B1 carborundum, +1.2% uniaxial strain along [111] | revPBE | electronic DOS in a window of about ±0.2 eV centered on the Fermi energy: 0.153 states/eV per atom | mean Fermi speed: 5.046 10⁵ m/s